DFT results

* Mg$_4$Pt$_2$GaSi (space group P-6m2, No. 187), V$_{Pt}$[0] center (next to 3 Ga), 32-atom host supercell, chemical potentials taken from the elemental phases: DFT (r2SCAN) (remark: doubtful) formation energy 4.23 eV
* Pd$_4$GeSe$_8$ (space group I-4m2, No. 119), Ge$_{Se}$[0] center (3-fold site), 26-atom supercell: DFT (PBEsol) density of states within about 0.4 eV of the Fermi level 0.464 states/eV per atom
* Ca$_3$Ga$_2$Ge$_2$(010) (space group Immm, No. 71), film 11.1 angstroms in thickness: DFT (r2SCAN) mean distance to the nearest neighbour 2.732 Å, distance between the film's outermost nuclei 9.416 Å, shortest distance between two atoms 2.376 Å
* Li$_5$ReN$_4$ (space group Pmmn, No. 59), Tc$_{Re}$ center, sublattice concentration 1/4: DFT (r2SCAN) median energy of the optical transitions 6.273 eV
* tungsten dioxide (space group Pbcn, No. 60): DFT (r2SCAN) density of states within about 0.4 eV of the Fermi level 0.248 states/eV per atom
* AlN (space group P-6m2): hybrid DFT (HSE06) theoretical band gap 3.07 eV [experiment: AlN (adamantine, P63mc): band gap = 6.2 eV (300 K)]
* vanadium(III) chloride (space group P-31m, No. 162), ultrathin sheet, 1L: r2SCAN+D3(BJ) magnetic moment 0.50 μB/atom
* TaWMo$_3$ (space group I4mm, No. 107), vanadium at the Ta position, x_V = 11.1%: DFT (r2SCAN) density of states within about 0.4 eV of the Fermi level 0.416 states/eV per atom
* La$_2$Au$_3$ZnGa$_4$ (space group P-4m2, No. 115), V$_{La}$[0] center, 30-atom supercell: DFT (r2SCAN) density of states within about 0.4 eV of the Fermi level 0.449 states/eV per atom
* BaInAuGe$_2$ (space group I4mm, No. 107), Sn$_{Ge}$ center, sublattice concentration 1/10: DFT (r2SCAN) density of states within about 0.4 eV of the Fermi level 0.349 states/eV per atom
* Sr$_4$GaBi (space group C2/c, No. 15): PET-MAD-S 1.6 (machine-learned potential) (remark: without LO-TO splitting) highest zone-center phonon 135 cm-1
* Zr$_4$V$_3$Fe$_3$W$_2$ (space group R-3m, No. 166): DFT (r2SCAN) formation energy -0.06 eV/atom
* Y$_2$V$_2$O$_7$ (space group C2/m, No. 12): hybrid DFT (HSE06) largest spin moment on one atom 1.068 μB
* Sn$_3$Ge$_3$Si (space group Cm, No. 8), N$_{Ge}$ center (site 3 of 6), x_N = 8.33%: DFT (r2SCAN) density of states within about 0.4 eV of the Fermi level 0.165 states/eV per atom
* CrB-type zirconium monosilicide(100), film 9.3 angstroms in thickness: TM density of states within about 0.2 eV of the Fermi level 0.744 states/eV per atom
* Ta$_2$VFe(110) (space group Fm-3m, No. 225), film 6.5 angstroms in thickness: DFT (PBEsol) surface energy 2.92 J/m2
* Hf2Zr2V3Fe3W2 (space group R3m): DFT (PBEsol) density of states within about 0.4 eV of the Fermi level 1.175 states/eV per atom, spin polarisation near the Fermi level -6.76 %, largest spin moment on one atom 0.946 μB, energy of mixing from Zr4V3Fe3W2 and Hf4V3Fe3W2 in the R-3m structure 0.406 meV/atom
* YPtSn (space group P-62m, No. 189): DFT (PBEsol) bulk modulus 122 GPa
* Si2CN4 (space group Pc), Mg substituting for Si, 1 in 8: hybrid DFT (HSE06) (remark: doubtful: it includes the strain energy of another functional's geometry) substitution energy 5.21 eV
* L12 TaRh3 (space group Pm-3m), (111) surface, 13.3 Å film: DFT (PBEsol) density of states within about 0.2 eV of the Fermi level 0.790 states/eV per atom
* Rb$_2$CaCl$_2$I$_2$(100) (space group I4/mmm, No. 139), film 5.3 angstroms in thickness: DFT (PBEsol) ionization potential 5.83 eV
* InAl$_3$PAs$_3$ (space group P3m1, No. 156), V$_{As}$[0] center (site 2 of 3), 32-atom supercell: r2SCAN+D3(BJ)-ATM (remark: doubtful: the moment doesn't fit the electron count, so bands are partly filled on this k-mesh) net spin moment of the cell 0.778 μB, largest spin moment on one atom 0.083 μB
* BiSbSeTe$_2$, Br$_{Te}$ center (next to 3 Bi) in a sheet, x_Br = 7.14%: DFT (r2SCAN) (remark: doubtful) net spin moment of the cell 0.499 μB, largest spin moment on one atom 0.023 μB
* NbMo$_2$CrN$_4$ (space group P3m1, No. 156), vanadium at the Nb position, sublattice concentration 1/4: DFT (r2SCAN) density of states within about 0.4 eV of the Fermi level 0.508 states/eV per atom
* NaCaYF$_6$ (space group P3, No. 143), H$_{i}$[0] center, 27-atom supercell: DFT (PBEsol) net spin moment of the cell 1 μB
* MoCuAl$_4$ (space group P4/mmm, No. 123), Cr$_{Mo}$ center, sublattice concentration 1/4: HSE03 (remark: doubtful) net spin moment of the cell 1.1 μB
* In$_3$WO$_3$F$_3$ (space group R3, No. 146): rSCAN (remark: doubtful: it includes the strain energy of another functional's geometry) formation energy -1.96 eV/atom
* AgNCO (space group P2$_1$/m, No. 11), Sn$_{N}$ center, sublattice concentration 1/8: DFT (LDA) net spin moment of the cell 1 μB, largest spin moment on one atom 0.482 μB
* YRuPdSi$_2$ (space group I-4m2, No. 119), H$_{i}$[0] center, 25-atom host supercell, chemical potentials taken from the elemental phases: DFT (LDA) (remark: doubtful: it includes the strain energy of another functional's geometry) formation energy -0.24 eV
* orthorhombic calcium titanate(001) (space group Pnma, No. 62), film 5.3 angstroms in thickness: DFT (PBEsol) surface energy 0.99 J/m2
* HfVS2Se2, sheet: DFT (PBEsol) work function 5.54 eV
* WRhPt(110) (space group I4mm, No. 107), film 3.9 angstroms in thickness: vdW-DF2 work function 5.28 eV